Calculated properties

clean germanium (111) surface with a 2×2 array of adatoms, reaction SiH2Cl2(g) → SiHCl2* + H* (dissociative adsorption; SiHCl2 goes to the Ge rest atom and H to the Ge adatom) at an adatom and the nearest rest atom (bare Ge and bare Ge), 1.66 nm² supercell by HSE06-D3(BJ)//r2SCAN+rVV10 (remark: r2SCAN+rVV10 missed its lab check on barriers) -> activation barrier relative to the adsorbed state 0.64 eV, saddle-point energy relative to the separated reactants 0.07 eV, reverse activation energy 0.55 eV, overall barrier height, largest energy difference between any state and a later, higher one 0.64 eV
Cu2O(100) with 5.6 bridging OH/nm² (model of native copper oxide), reaction C4H9S* + H2 → BuSH + H* at a full inhibitor layer of butanethiol (bound by BuSH + OH* → C4H9S* + H2O; 5.6 per nm²), surface cell area 1.43 nm² by optB88-vdW//r2SCAN+rVV10 (remark: r2SCAN+rVV10 missed its lab check on layers' densities and losses) -> energy of the adsorbed products relative to the separated reactants 1.24 eV, reaction energy between isolated reactants and isolated products 1.64 eV, desorption energy of the gaseous by-product 0.40 eV
interstitial H in amorphous InGaZnO4 of low density (5.53 g/cm³), 168-atom sample no. 1 by HSE06 + transition-state theory with r2SCAN prefactors (remark: a learned potential made the glass; the activation energy is too high, to judge by measurements) -> base-10 logarithm of the defect diffusivity in cm²/s at 100 °C, Fermi energy at the conduction band edge, with trapping at charge -1 -16.6, base-10 logarithm of the defect diffusivity in cm²/s at 200 °C, Fermi energy at the conduction band edge, with trapping at charge -1 -13.2, base-10 logarithm of the defect diffusivity in cm²/s at 300 °C, Fermi energy at the conduction band edge, with trapping at charge -1 -11.1, base-10 logarithm of the defect diffusivity in cm²/s at 400 °C, Fermi energy at the conduction band edge, with trapping at charge -1 -9.6
decomposition of surface-bound CCHCHC(C)O to surface-bound CCHCHCC and oxygen adatom on Ir(211) by rev-vdW-DF2 (remark: this method missed its lab check; the barrier may be far too high, as the path may not begin at the reactant's lowest pose) -> energy barrier for the surface reaction from the adsorbed initial state 1.53 eV